Calculated properties

aqueous oxidation of the Si-Si bond of SiH3-SiH3 (a cluster model of silicon) by H2O2 with F⁻, 3 further explicit waters, etchant at 1 mol/L, its parts already together, an alternative to the lowest path found, multistep oxidation
functional: r2SCAN-D4/SMD//B3LYP-D4
remark: this method missed its lab check
Gibbs energy of activation at 25 °C taken as the largest increase from the reactants or any preceding minimum: 62.5 kJ mol⁻¹

gas-phase reaction Al(CH3)ClI → AlI + CH3Cl
functional: rev-vdW-DF2//PBE0-D3(BJ)
remark: the same calculation in ωB97M-V missed its lab check on main-group barriers
ΔH‡ at 298 K for one step: 367.4 kJ mol⁻¹

parallel bilayer of PtS2 sliding from AbC AbC to AbC BcA stacking, registry given bottom first, anions in caps
functional: DFT-LDA
remark: not checked against measurements; the LDA lacks long-range dispersion
interlayer binding energy (in AbC AbC stacking): 20.23 meV/Å²

amorphous SiO2 with 4.1 OH per nm², reaction O-H* + O-Zr(NEtMe)3* → (O)2Zr(NEtMe)2* + HNEtMe (later ligand exchange; following O-H* + Zr(NEtMe)4 → O-Zr(NEtMe)3* + HNEtMe; the grafted Zr is bonded to one O of the surface), 1.45 nm² cell
functional: HSE06-D3(BJ)//r2SCAN+rVV10
remark: r2SCAN+rVV10 missed its lab check on barriers; may be largely strain; one patch of a glass that a learned potential made
E$_{a}$: 0.21 eV
E$_{b}$,rev referenced to the adsorbed products: 0.88 eV
overall barrier height, largest energy difference between any state and a later, higher one, counting desorption: 0.61 eV

MgO [Fm-3m], Y on Mg's site, charge +1, no free-carrier scattering, 1e20 defects/cm³
functional: PBEsol (partly with r2SCAN force constants) + T-matrix and Boltzmann transport
remark: the same calculation in r2SCAN missed its lab check on dopants that give free carriers; the defect's scattering is probably a little low
loss of lattice thermal conductivity (LTC) at 300 K: 27 %
excess thermal resistivity at 300 K: 6.8 m K/kW

amorphous In-Ga-Zn oxide (In:Ga:Zn = 3:1:1), In atom (bonded to 5 O; to 6 O without the defect; 2.64 Å from the defect) at an O vacancy (charge +2; the missing O was bonded to 3 In; nearest metals In at 2.6 Å, In at 2.6 Å, In at 2.7 Å, In at 3.1 Å and In at 3.5 Å)
functional: r2SCAN meta-GGA
remark: not checked against measurements; a learned potential made the glass; without the cell's charged background, about 0.2 eV higher per unit of positive charge; with the core hole its sign may differ
initial-state ΔBE(In 1s) vs. the In mean in the defect-free film: 0.29 eV
initial-state ΔBE(In 1s) vs. the same atom without the defect: 0.28 eV

SnO$_{2}$ (P42/mnm) at a substitutional Mo doping level of 8.6×10²⁰/cm³ (3.12% of Sn positions), neutral dopants in a periodic supercell, undoped r2SCAN lattice parameters, without SOC
functional: TASK on r2SCAN geometries
remark: not checked against measurements
molybdenum character of the conduction band edge: 0.5 %
conduction band edge spin splitting (minority minus majority): 0.018 eV

loss of one F atom from adsorbed POF$_{3}$ to the Rh(111) surface, leaving PF$_{2}$O* and F*
functional: optB88-vdW//rev-vdW-DF2
remark: not checked against measurements
ΔE of reaction with adsorbates at infinite separation: -0.60 eV

isolated V⁰–Re⁰ atom pair, head-on approach along the lowest potential curve found, at the stated c.m. energy
functional: scalar-relativistic ωB97M-V
remark: not checked against measurements
minimum interatomic separation R$_{min}$ in a collision at 300 eV: 0.838 Å
minimum interatomic separation R$_{min}$ in a collision at 1000 eV: 0.629 Å
minimum interatomic separation R$_{min}$ in a collision at 3000 eV: 0.4521 Å

an isolated pair of neutral Nb and Pt atoms, lowest electronic state found, spin-unrestricted
functional: scalar-relativistic PBE0
remark: unlike r2SCAN's
N↑ − N↓ at 0.45 Å separation: 5

Ti-alloyed polar Pca2₁ ZrO$_{2}$ with Ti on 6.25% of cation sites, (111) film, -1% biaxial strain, Zr$_{30}$Ti$_{2}$O$_{64}$ SQS cell, single domain, axis 1 = long axis, axis 3 ∥ P (fluorite reference)
functional: r2SCAN+rVV10
remark: not checked against measurements
elastic modulus C44: 87 GPa
elastic modulus C55: 90 GPa
elastic modulus C66: 129 GPa

GaCl3 adsorbed on bare NiSi(010), in the setting Pnma, whose b is the shortest axis, coverage 0.89 per nm², reacted: split into GaCl2 (on Ni and Si) and Cl (on Si), 1 Ga-Cl bond opened
functional: vdW-DF2
remark: not checked against measurements; the thin slab distorts; counts from the monomer, though the vapour can be largely dimers; the surface is metastable, as it has a lower form; other products may be lower
reactive adsorption energy from the gas (negative if exothermic): -2.05 eV

H-covered InN(0001), reaction GaCl(g) → GaCl* (adsorption of a growth species), H on three top atoms in four, 1.30 nm² cell
functional: RPBE//r2SCAN+rVV10
remark: not checked against measurements
adsorption energy (negative values indicate binding): -0.66 eV

Ru_i in amorphous Ta$_{2}$O$_{5}$, charge state q = +3, arithmetic mean over cells
functional: r2SCAN meta-GGA
remark: a learned potential made the glass
Bader charge on the ruthenium (Ru) atom before migration: 1.55 e
total magnetisation at the starting point of the migration path: 1 μ_B
nearest-neighbour distance of Ru in the initial state of migration: 1.96 Å
initial-state strain energy of the glass matrix for migration: 4.83 eV

Ge-doped InGaZnO$_{4}$ (R3m, 25% of Ga sites substituted, 3.1×10²¹ cm⁻³), crystalline, separate Ga and Zn layers, periodic dopants (q = 0), undoped r2SCAN cell, w/o SOC
functional: LAK on r2SCAN geometries
remark: the same calculation in HSE06 missed its lab check; the Fermi level is uncertain
Fermi energy referenced to the VBM: 3.756 eV
optical band gap widening: 1.782 eV

m-ZrO$_{2}$, carbon substituting for oxygen ($\mathrm{C_{O}}$), charge -1, spin 1/2, on the O site with 4 Zr at a mean 2.21 Å, about C1 symmetry, nucleus: Zr with 6 O at 2.05 to 2.31 Å and 1 C at 2.28 Å, 2.28 Å from the atom with the most spin
functional: HSE06 hybrid DFT
remark: this charge is never the stable one; the isotropic part lacks core polarization
⁹¹Zr anisotropic hyperfine coupling constant b (A∥ = a + 2b): -18.7 MHz

4H-SiC [P63mc], Ge on Si's site next to a vacancy of C, 4H polytype, charge -1, spin 1/2, on the hexagonal site of C and the hexagonal site of Si, about C1 symmetry, nucleus: C with 4 Si at 1.87 to 1.91 Å, 4.74 Å from the atom with the most spin
functional: HSE06 hybrid DFT
¹³C hyperfine tensor eigenvalue with the smallest absolute value: 19.3 MHz
middle principal component of the carbon-13 HFC tensor (ordered by magnitude): 19.4 MHz
principal ¹³C hyperfine coupling constant of largest magnitude: 31.2 MHz
core-polarization contribution to the ¹³C isotropic hyperfine coupling constant: -3.97 MHz

gaseous CF2I2, name: difluorodiiodomethane
functional: PBE0-D3(BJ)//ωB97X-D3(BJ)
remark: not checked against measurements
adiabatic ionisation potential (AIP) for forming the rearranged cation: 9.32 eV
electron affinity at the fixed neutral geometry: 0.83 eV
adiabatic electron affinity: 1.81 eV
anion vertical electron detachment energy (VEDE): 2.76 eV

clean W(110), reaction Si2Cl6 → Si(SiCl3)Cl2* + Cl* at a full inhibitor layer of aniline (bound by aniline → C6H6N* + ½ H2; 2.0 per nm²), less one molecule per cell,, 1.48 nm² of surface per supercell
functional: optB88-vdW//r2SCAN+rVV10
remark: not checked against measurements; other bonds change too
adsorbed-product state energy with respect to the isolated reactants: -3.97 eV

an O vacancy near the interface of orthorhombic Hf0.5Zr0.5O2(100) on amorphous SiO2, 0.7 Å into the orthorhombic Hf0.5Zr0.5O2 from interface 1, total charge 0, reaction: the O vacancy + H2 → 2 H on its cations
functional: r2SCAN+rVV10
remark: one path at one site in one model; the H2 is bound to the site; a doubtful saddle; no saddle lies above both ends; more than one step, with one saddle converged; not checked against measurements
activation energy of the reverse reaction: 1.99 eV

MnCl2(10-14), reaction Mn(PMe3)* + 2 Cl* → Mn vacancy + MnCl2(PMe3)(g) at a top Mn atom (originally bonded to 5 Cl), 1.58 nm² cell
functional: HSE06-D3(BJ)//r2SCAN+rVV10
remark: not checked against measurements
desorption energy of the volatile etch product: 3.16 eV

the gas-phase dissociative electron attachment e⁻ + ZnEt(NHMe) → ZnEt⁻ + NHMe
functional: B2GP-PLYP-D3(BJ)//ωB97X-D3(BJ)
remark: not checked against measurements
minimum energy thermochemically required for the reaction at 0 K: 2.45 eV

reaction Al(iPr-amd)I* → Al(iPr-amd)* + I* on Al-terminated θ-CuAl2(001), iPr-amd: N,N'-diisopropylacetamidinate
functional: r2SCAN+rVV10//rev-vdW-DF2
remark: this method puts whole depositions too far uphill
ΔE of reaction with adsorbates at infinite separation: -0.06 eV

amorphous In-Ga-O with In:Ga = 3:1, O atom (bonded to 3 In and 1 Ga; to 3 In without the defect; 3.04 Å from the defect) at an O vacancy holding one H (charge -1; as H on metal; the missing O was bonded to 3 In and 1 Ga; nearest metals In at 2.1 Å, Ga at 2.2 Å, In at 2.5 Å, In at 2.7 Å and In at 3.7 Å)
functional: r2SCAN meta-GGA
remark: not checked against measurements; a learned potential made the glass; it may ionize in a larger cell; metals trap two of the electrons, and in HSE06 such forms are almost never as stable as charge +1; without the cell's charged background, about 0.2 eV higher per unit of positive charge; with the core hole its sign may differ
initial-state ΔBE(O 1s) vs. the O mean in the defect-free film: -0.51 eV
initial-state ΔBE(O 1s) vs. the same atom without the defect: -0.15 eV

chlorinated monoclinic HfO$_{2}$($\bar{1}$11) slab with a terminal Cl density of 2.3 nm⁻² and a bridging Cl density of 6.9 nm⁻², reaction Cl* + MoOCl4 → MoOCl5* (bound by one of its O in the place of that Cl), 1.31 nm² supercell, gas pressure 10 Pa
functional: transition-state theory on optB88-vdW//r2SCAN+rVV10
remark: r2SCAN+rVV10 missed its lab check on sticking probabilities; includes the strain of a crowded layer
Arrhenius activation energy E$_{a}$ with the adsorbed state as initial state, T = 250 °C: 0.89 eV
log k (base 10, k in s⁻¹) for the surface reaction from the adsorbed state at 250 °C: 2.9
log10 of the reverse rate constant in s⁻¹ at 250 °C: 8.2
log10(r$_{fwd}$ / s⁻¹) per site at 250 °C, reverse reaction neglected: -4.1

dissociative electron ionisation of an isolated WF$_{2}$(OH) molecule into WF$_{2}$⁺, neutral OH and 2 outgoing electrons
functional: PBE0-D3(BJ)//ωB97X-D3(BJ)
remark: not checked against measurements; a ground state's spin is unsure
minimum energy thermochemically required for the reaction at 0 K: 12.87 eV

Σ29 (520)[001] symmetric tilt grain boundary in bcc Ta
functional: DFT (PBEsol)
remark: not checked against measurements; the work of separation may be too high; may not be converged
work of separation into two free surfaces: 4.01 J m⁻²

a-In$_{2}$O$_{3}$, In atom (bonded to 6 O; 2.87 Å from the defect) at interstitial H (charge -1; as a hydroxyl; nearest metals In at 2.9 Å, In at 2.9 Å, In at 2.9 Å, In at 3.0 Å and In at 3.0 Å)
functional: r2SCAN meta-GGA
remark: such values missed their lab check, which had only other elements; a learned potential made the glass; it may ionize in a larger cell; metals trap two of the electrons, and in HSE06 such forms are almost never as stable as charge +1; includes a lasting rearrangement of the glass
¹¹⁵In quadrupole coupling C_Q (eQV_zz/h): 211 MHz
asymmetry η$_{Q}$ of the quadrupole coupling tensor: 0.53

Si2N2O [Cmc21], vacancy of O, charge -1, spin 1/2, about C1 symmetry, nucleus: N with 3 Si at 1.72 to 1.79 Å, 1.79 Å from the atom with the most spin
functional: r2SCAN on HSE06 geometries
¹⁴N quadrupole coupling constant e²qQ/h: -2.16 MHz
spin density integrated over the atom's Voronoi cell: 0.029 electrons

gas-phase dissociative electron attachment e⁻ + SnMe2(iPr) → SnMe(iPr) + CH3⁻
functional: r2SCAN-D4//ωB97X-D3(BJ)
remark: not checked against measurements
minimum energy thermochemically required for the reaction at 0 K: 1.81 eV

gas-phase reaction Mg(nPr)2 → MgH(nPr) + propene
functional: ωB97M-V//PBE0-D3(BJ)
remark: not checked against measurements
molar enthalpy of reaction, Δ_rH_m, at 298 K: 87.3 kJ mol⁻¹
Δ$_{r}$G (298 K, 1 bar): 37 kJ mol⁻¹
Δ$_{r}$G (500 K, 1 bar): -1 kJ mol⁻¹
Δ$_{r}$G (700 K, 1 bar): -39 kJ mol⁻¹

dissociative attachment process e + WOS → S + WO⁻ in the gas phase
functional: ωB97M-V//ωB97X-D3(BJ)
remark: not checked against measurements; a ground state's spin is unsure; spin-contaminated
minimum energy thermochemically required for the reaction at 0 K: 3.64 eV